Computed values

hexagonal La₃RuIn in P6₃/mmc, (101̄0) surface plane, 6.5 Å film | r²SCAN+rVV10 | electron work function: 3.14 eV
hexagonal ZrAgAl in P6̄2m, (101̄0) surface plane, 11.7 Å film | GGA-PBEsol | electron work function: 3.79 eV
orthorhombic ZrNiGe in Pnma, (001) surface plane, 7.3 Å film | r2SCAN meta-GGA | electron work function: 3.45 eV
Zr4Zn3Al in P4/mmm, (110) surface, 8.6 Å film | optPBE-vdW | electron work function: 3.96 eV
tetragonal Hf₃TaRh₂ in P4/mmm, (110) surface plane, 9.2 Å film | TASK | electron work function: 3.85 eV
tetragonal ScTi₂Fe₃ in P4/mmm, (110) surface plane, 12.5 Å film | r2SCAN meta-GGA (remark: doubtful) | electron work function: 4.20 eV
NiAgSe3 in C2/m, (010) surface, 17.3 Å film | HSE06 hybrid DFT | electron work function: 5.17 eV
Sc₂FeCo₃, (101̄0)-oriented film, about 8 Å thick (on the ordered crystal's own axes), with Zr for the outermost Sc | AM05 | electron work function: 3.19 eV